Computed values

alpha-LiAlO2 (R-3m, No. 166), +1.5% biaxial strain in the (0001) plane, other dimensions held; MACE-MPA-0 (machine-learned potential); energy relative to the unstrained cell 5.886 meV/atom; mean in-plane stress, positive in tension 7.283 GPa
Na2HfMoO6 (R3, No. 146), +1% uniaxial strain along [1-100]; DFT (PBEsol); volume 12.0 Å³/atom
Ge2SbVO6 (Amm2, No. 38); DFT (PBE); lowest optical phonon at the zone centre (negative if imaginary) -163.1 cm⁻¹
Bi2Te3 (R-3m, No. 166), -1.5% biaxial strain in the (0001) plane; r2SCAN+rVV10; theoretical smallest direct gap 0.532 eV; vs experiment: unstrained Bi2Te3 (R-3m): smallest direct gap = 0.18 eV
L10 PdFe; PET-OMat-S (machine-learned potential); elastic constant C44 96.82 GPa; Poisson's ratio (Hill average) 0.275; longitudinal speed of sound in a polycrystal 4.957 km/s; transverse speed of sound in a polycrystal 2.760 km/s; elastic Debye temperature 381.7 K
Sr2TiNbO6 (P4/mmm, No. 123), -2% biaxial strain in the (001) plane; DFT (PBE); energy relative to the unstrained cell 13.22 meV/atom; mean in-plane stress, positive in tension -8.275 GPa
KGaSSe, ultrathin sheet; HSEsol; theoretical band gap 0.00 eV
Bi2Sb4Se6Te3, ultrathin sheet, -2.4% biaxial strain in its plane; DFT (PBE); mean electron effective mass 0.10 m_e
Pt2BC2 (I4/mmm, No. 139); DFT (PBEsol); density 13.67 g/cm³; lattice constant a 3.210 Å; mean distance from the Pt site to its 5 nearest neighbours 2.242 Å
rock-salt SnSe, -1.5% uniaxial strain along [001]; DFT (r2SCAN); energy relative to the unstrained cell 2.721 meV/atom; uniaxial stress, positive in tension -2.197 GPa
K3RbSeTe4 (Imm2, No. 44); PBE0 (remark: doubtful: it includes the strain energy of another functional's geometry); energy relative to the R3m order -0.302 meV/atom
LuY2O4Cl (P4/mmm, No. 123), at 9 GPa; HSE06@PBE; theoretical smallest direct gap 3.384 eV